Simulation summary

Task: estimate the r2SCAN+rVV10 result for AgSbTe [P-3m1].
Answer: shear modulus 18 GPa and Young's modulus 48 GPa

Q: What does r2SCAN+rVV10 give for ScIBr [R3m]?
A: The shear modulus is 15 GPa and the Young's modulus is 38 GPa.